First-principles data

Within r²SCAN-D4//ωB97X-D3(BJ), NClBr2 → NClBr + Br (gas phase) (remark: not checked against measurements) is found to have a bond dissociation energy at 0 K of 0.96 eV.
Within r²SCAN+rVV10, ZnMe2 adsorbed on Si(100)-(2×1), with one OH and one H on each dimer, and every OH on the same side of the row (adsorbed without dissociation, 0.85/nm²) is found to have a net Bader charge on the adsorbate of 0.01 e and a vacuum level shift on adsorption of 0.24 eV.
Within rev-vdW-DF2 on r²SCAN+rVV10 geometries, one Ne atom in amorphous Si4O5N2 network (at the diffusion bottleneck of one model cell, within a ring of 7 silicon, 2 nitrogen and 5 oxygen atoms, centred 2.11 Å from the nearest atom of the undistorted glass, with a closest contact of 2.31 Å between Ne and N) (remark: not checked against measurements; a learned potential made the glass; the barrier is only a lower bound for its path; the top is approximate, as no saddle converged) is found to have a barrier to permeation (highest point of the easiest path through the glass, relative to the free gas) of 1.18 eV and a barrier to diffusion (highest point of the easiest path through the glass, relative to the lowest site) of 1.25 eV.
Within r²SCAN+rVV10, the etch step (*O)3SiH + HCl(g) → (*O)3SiCl + H2(g) (HCl replacing H) on α-cristobalite SiO2(101) with 4.9 Si-H per nm² (simulation cell of 1.63 nm²) is found to have a Si-Cl distance at the transition state (a bond that the reaction forms) of 2.63 Å, a H-H distance at the transition state (a bond that the reaction forms) of 0.93 Å, a Cl-H distance at the transition state (a bond that the reaction breaks) of 1.63 Å, a Si-H distance at the transition state (a bond that the reaction breaks) of 1.66 Å and a lower bound on the transition state's imaginary frequency of 723 cm-1.
Ag_{Si} in titanium disilicide (Fddd) was studied in DFT (r2SCAN) (remark: not checked against measurements), where its solution energy (against bulk Ag and bulk Si) equals 2.40 eV.
Within DFT (PBEsol), the Σ7 (111) twist grain boundary in rock-salt MgO (remark: from thin grains and few k-points, so it can be tenths of an eV off; the two grains' band edges are offset, which narrows the gap) is found to have a highest occupied level relative to the bulk valence band maximum of 0.03 eV and a lowest empty level relative to the bulk conduction band minimum of -0.02 eV.
GaN in the NaCl (B1) structure containing 25% indium on the metal sites (no applied stress, one SQS realization with cell contents Ga36In12N48) was studied in r²SCAN+rVV10, where its effective coordination number of Ga equals 5.1, its mean bond length of Ga equals 2.082 Å, its effective coordination number of In equals 5.8, its mean bond length of In equals 2.269 Å, its effective coordination number of N equals 5.0 and its mean bond length of N equals 2.118 Å.
CH3C(CH)CH3* on W(110) was studied in optB88-vdW//rev-vdW-DF2 (remark: the same calculation in rev-vdW-DF2 missed its lab check), where its formation energy (against CH4(g) and H2(g)) equals 1.92 eV.
Mo(NMe2)4 adsorbed on bare Cu(111) (coverage 0.67 per nm², intact) was studied in r²SCAN+rVV10, where its shortest bond from adsorbate Mo to surface Cu equals 2.71 Å, its shortest bond from adsorbate N to surface Cu equals 2.05 Å, its largest change in Mo-N bond length on adsorption equals 0.254 Å, its largest change in C-N bond length on adsorption equals 0.014 Å and its largest change in C-H bond length on adsorption equals -0.012 Å.
SiH3NMe2 adsorbate on the bare Ru(0001) surface (coverage 0.99 per nm², reacted: split into SiC2H6N (on Ru) and 3 × H (on Ru), 3 Si-H bonds opened) was studied in r²SCAN+rVV10, where its shortest bond from adsorbate Si to surface Ru equals 2.32 Å and its shortest bond from adsorbate H to surface Ru equals 1.67 Å.
Within r²SCAN+rVV10, MoCl5 adsorbed on the clean β-Mo2N(001) surface (adsorbed without dissociation, 0.69/nm²) (remark: this method missed its lab check; the surface is metastable, as it has a lower form) is found to have an adsorption energy (negative if bound) of -7.23 eV.
TiO2 in the rutile structure with Ti partially replaced by In and Ta (2 and 2, respectively, in 8 formula units) (lowest arrangement found, stress-free, space group Ima2) was studied in DD-PBE0 on r²SCAN+rVV10 geometries (remark: not checked against measurements), where its calculated band gap equals 3.74 eV.
substitutional Nb on the Ti site at the 180° domain wall lying in the (110) plane of tetragonal PbTiO3 (coherently strained on SrTiO3, defect in the +1 charge state at (0.5, 0.5, 0.5) of the non-polar reference cell, areal defect density on the wall 1/91 Å⁻²) was studied in r²SCAN on r²SCAN+rVV10 geometries (remark: not checked against measurements; uncorrected for its images' field, which can attract the wall), where its barrier for the wall to step through the defect (easier direction) equals 0.311 eV, its barrier for the wall to step through the defect (harder direction) equals 0.313 eV, its highest overall climb for the wall to pass the defect (easier direction) equals 0.414 eV and its highest overall climb for the wall to pass the defect (harder direction) equals 0.414 eV.
Within ωB97M-V//ωB97X-D3(BJ), Ir(SiH3)(CO)2(g) dissociating to Ir(CO)2(g) and SiH3(g) (remark: not checked against measurements; includes a large, rough spin-orbit shift) is found to have a bond dissociation energy at 0 K of 2.70 eV.
Within r²SCAN+rVV10, polar Pca2₁ ZrO2 containing Tm on 12.5% of cation sites together with compensating O-site vacancies on 3.12% of O sites (no applied stress, one SQS realization with cell contents Zr28Tm4O62) is found to have a mean static permittivity (at fixed strain) of 30.3, a static permittivity along the long axis a (at fixed strain) of 24.9, a static permittivity along b (at fixed strain) of 27.4 and a static permittivity along the polar axis c (at fixed strain) of 38.7.
A Zn atom (bonded to 4 O at 1.95 to 2.02 Å) in amorphous In-Ga-Zn oxide (In:Ga:Zn = 2:1:3) (defect-free, quenched sample 1) was studied in LAK on r²SCAN geometries (remark: such values missed their lab check; a learned potential made the glass), where its quadrupole coupling C_Q of ⁶⁷Zn equals 19.0 MHz.
the gas-phase dissociative ionization e⁻ + TeMe(vinyl) → TeMe⁺ + C2H3 + 2 e⁻ was studied in CCSD(T)//ωB97X-D3(BJ) (remark: not checked against measurements), where its thermochemical threshold energy at 0 K equals 10.95 eV.
The reaction Ru(dmbd)(CO)3 → Ru(dmbd)(CO)2* + CO* (Ru(dmbd)(CO)3 = tricarbonyl(2,3-dimethylbutadiene)ruthenium) at a full inhibitor layer of ethanol (bound by EtOH → C2H5O* + ½ H2; 6.7 per nm²) on clean (100)-oriented TiN surface (1.78 nm² surface unit cell, gas-phase pressure of 10 Pa) was studied in transition-state theory on rev-vdW-DF2//r²SCAN+rVV10 (remark: not checked against measurements; an unconfirmed saddle; with estimated vibrations), where its Arrhenius activation energy of the reaction from the adsorbed state (250 °C) equals 2.10 eV, its log10 of the rate constant of the reaction from the adsorbed state in s⁻¹ (250 °C) equals -8.4, its log10 of the reverse rate constant in s⁻¹ (250 °C) equals 6.8 and its log10 of the forward rate per site in s⁻¹, ignoring the reverse reaction (250 °C) equals -20.2.
the gas-phase dissociative ionization e⁻ + CoCl2(tmeda) → CoCl2 + tmeda⁺ + 2 e⁻ (tmeda: tetramethylethylenediamine) was studied in r²SCAN-D4//ωB97X-D3(BJ) (remark: not checked against measurements), where its thermochemical threshold energy at 0 K equals 8.83 eV.
An O atom (neighbours Ga at 1.90 Å (which has 5 O), Ga at 1.91 Å (4 O), In at 2.25 Å (6 O), In at 2.43 Å (6 O); 3.97 Å from the defect) at an O vacancy (charge +2; the missing O was bonded to 1 In and 2 Ga; nearest metals Ga at 2.1 Å, In at 2.4 Å, Ga at 2.6 Å, In at 3.3 Å and In at 3.3 Å) in amorphous In-Ga oxide (In:Ga = 2:1) was studied in LAK ΔSCF on r²SCAN geometries (remark: not checked against measurements; a learned potential made the glass; without the cell's charged background, about 0.2 eV higher per unit of positive charge), where its core-level O 1s binding-energy shift (relative to its element's mean in the defect-free film) equals 0.52 eV.
the gas-phase ligand exchange Ta((CH3)3CN)(N(CH3)2)3 + Si2H6 → TaH((CH3)3CN)(N(CH3)2)2 + CH3N(CH3)SiH2SiH3 was studied in r²SCAN-D4//ωB97X-D3(BJ) (remark: not checked against measurements; the saddle lies below the separated products), where its activation enthalpy at 298 K (from separated reactants, singlet path) equals 30.5 kJ/mol.
An In atom (bonded to 6 O at 2.08 to 2.44 Å) in amorphous form of InGaZnO4 (defect-free quenched configuration #6) was studied in r²SCAN with semicore states (remark: such values missed their lab check, which had only other elements; a learned potential made the glass), where its quadrupole coupling C_Q of ¹¹⁵In equals 192 MHz.
One He atom in organosilicate glass (SiCOH) with CH2 as a quarter of its bridges (modelled as Si32C16O48H32) (at one cell's lowest site, centred 2.79 Å from the nearest atom of the undisturbed glass, closest contact He to H 2.80 Å) was studied in PBE0-D3(BJ) on r²SCAN+rVV10 geometries (remark: not checked against measurements; the glass is a bond-switching model), where its solution energy (from the free gas, negative if bound) equals -0.04 eV.
amorphous Al3O3N with one added Mg atom (q = +2, mean over supercells) was studied in DD-PBE0 on r²SCAN geometries (remark: not checked against measurements; a learned potential made the glass; a lower path may be missing), where its barrier to migrate 10 Å from its lowest site equals 2.55 eV.
O vacancy with added Cl near the amorphous HfO2/amorphous In2O3 interface (within non-crystalline In2O3, 0.6 Å from interface no. 1) was studied in hybrid DFT (HSE06) (remark: one site in one model), where its net spin moment (charge state +1) equals 0.00 μB, its length of the Cl atom's shortest bond, to In (charge state +1) equals 2.495 Å and its intrinsic atomic orbital (IAO) charge of the Cl atom (charge state +1) equals -0.22 e.
SiMe2(NMe2)2 adsorbed on fluorinated monoclinic HfO2(001), with 7.6 bridging F per nm² (adsorbed without dissociation, 0.95/nm²) was studied in r²SCAN+rVV10 (remark: one of several forms of this termination; the surface is metastable, as it has a lower form), where its deformation energy of the surface equals 0.44 eV, its deformation energy of the adsorbate equals 0.52 eV, its interaction energy of the deformed adsorbate and surface equals -2.31 eV and its nonlocal dispersion term of the adsorption energy equals -0.71 eV.
SiHOC(CH3)(CHC(CH3)(O))* → acac* + SiH* on the Si-terminated NiSi2(111) surface (acac: acetylacetonate) was studied in harmonic transition-state theory on r²SCAN+rVV10//rev-vdW-DF2 (remark: the same calculation in rev-vdW-DF2 missed its lab check on barriers), where its log10 of the forward rate constant in s⁻¹ (200 °C) equals -0.8, its log10 of the forward rate constant in s⁻¹ (300 °C) equals 1.8, its log10 of the forward rate constant in s⁻¹ (400 °C) equals 3.6 and its log10 of the backward rate constant in s⁻¹ (300 °C, per site at unit coverages) equals 6.6.
layered hexagonal GaN doped with 8.33 cat% Y, held flat (epitaxial constraint: wurtzite-phase (0001), biaxial strain -3%, single quasirandom configuration, Ga44Y4N48) was studied in DFT (LDA) (remark: not checked against measurements), where its lattice constant a equals 3.110 Å and its lattice constant c equals 5.777 Å.
the reaction Ir(EtCp)(cod)* → Ir(cyclo[C(CHCH3)CHCHCHCH])(cod)* + H* on Ir(111) precovered with 5.0 O per nm² (1.61 nm² cell, cod: 1,5-cyclooctadiene) was studied in harmonic transition-state theory on rev-vdW-DF2 (remark: this method missed its lab check on clean surfaces' barriers; any barrier to entering the layer is left out; may be too fast, as any rise to the separated fragments isn't counted), where its log10 of the reaction probability per collision from the gas (300 °C, if the layer doesn't block it) equals -0.1.
Within r²SCAN + a Boltzmann size-effect model, CsCl-type LuPd (Pm-3m) (averaged over orientations, single crystal with fully diffuse surfaces) (remark: not checked against measurements; its bulk resistivity comes from a calculation that missed its lab check) is found to have a thin-film resistivity at 295 K (5 nm thick) of 16.2 μΩ cm, a thin-film resistivity at 295 K (10 nm thick) of 12.0 μΩ cm, a thin-film resistivity at 295 K (20 nm thick) of 9.78 μΩ cm and a thin-film resistivity at 295 K (50 nm thick) of 8.50 μΩ cm.
Within LAK on r²SCAN geometries, a Ga atom (neighbours O at 1.84, 2.00, 2.00 and 2.05 Å; H at 1.64 Å; nearest metal In at 3.29 Å; 1.64 Å from the defect) at an O vacancy holding one H (charge -1; as H on metal; the missing O was bonded to 1 In and 2 Ga; nearest metals In at 1.5 Å, Ga at 1.7 Å, Ga at 2.7 Å, Ga at 3.5 Å and In at 3.7 Å) in amorphous In-Ga-O with In:Ga = 1:1 (remark: such values missed their lab check; a learned potential made the glass; metals trap two of the electrons, and in HSE06 such forms are almost never as stable as charge +1) is found to have a quadrupole coupling C_Q of ⁷¹Ga of 13.3 MHz and a field-gradient asymmetry η of 0.78.
Within transition-state theory on optB88-vdW//r²SCAN+rVV10 (no better than guessing on published processes), the initial uptake of bis(ethylcyclopentadienyl)ruthenium after the inhibitor hexafluoroacetylacetone (enol) (100 Pa; a layer with a one-molecule gap in each cell wherever it stays) on clean Ru(0001) vs. a-Si3N4, σ(NH2) = 4.3 nm⁻², σ(NH) = 4.3 nm⁻² (gas-phase precursor at a pressure of 10 Pa) (remark: r2SCAN+rVV10 missed its lab check on sticking probabilities; first steps on ideal surfaces, not a film's selectivity; one patch of a glass that a learned potential made; the limits are for a further step that takes 1 s or no time; the slab has a lower form; this approach missed its lab check on selectivity; uptake on Ru(0001) may be too high) is found to have a lower limit of log10 of the uptake rate on Ru(0001) over that on Si3N4 (150 °C) of 0.0 and a upper limit of log10 of the uptake rate on Ru(0001) over that on Si3N4 (150 °C) of 18.7.